DFT results

Cs3Li3P2 in R-3m | WC | calculated min. direct gap 1.603 eV